Calculated properties

[r²SCAN+U+rVV10 shifted to the HSE06 gap] CeVBr6 (cerium vanadium bromide) (C2/m): direct absorption at 589 nm = 30 per μm
[r²SCAN+SOC] TiNi4Rh (P6/mmm): orbital moments (spins along c, Rh) = -0.001 μB, orbital moments (spins along a, Rh) = 0.009 μB
[r²SCAN] Na3MoO4Cl (P4/nmm), at 300 K: tunnelling percent of conductivity = 23
[HSE06+SOC] Ba3ZnTa2O9 (P-3m1), holes: Seebeck coefficient at 300 K (doping 1e+18 per cm³) = 753 μV/K, Seebeck coefficient at 300 K (doping 1e+19 per cm³) = 555 μV/K, Seebeck coefficient at 300 K (doping 1e+20 per cm³) = 359 μV/K, Seebeck coefficient at 300 K (doping 1e+21 per cm³) = 176 μV/K
[r²SCAN] MgIr2Ge (magnesium iridium germanide) (P4/mmm), 193Ir Mössbauer effect: quadrupole splitting (Ir) = 2.35 mm/s, field gradient Vzz (Ir) = 14.1 ×10²¹ V/m², field gradient's asymmetry (Ir) = 0.71
[r²SCAN] magnesium sulphide (MgS) (R3m): rms displacement at 298 K (Mg, c) = 0.113 Å
[r²SCAN] Pd5AuAl (P4/mmm), 197Au Mössbauer spectrum: quadrupole splitting (Au) = 0.20 mm/s, field gradient Vzz (Au) = 1.93 ×10²¹ V/m², field gradient's asymmetry (Au) = 0.00
[r²SCAN] HgNi2S3 (mercury nickel sulfide) (P-3m1): field gradient Vzz (Hg) = -15.2 ×10²¹ V/m², field gradient's asymmetry (Hg) = 0.00, quadrupole coupling size (Hg) = 142 MHz, highest NQR line (Hg) = 70.9 MHz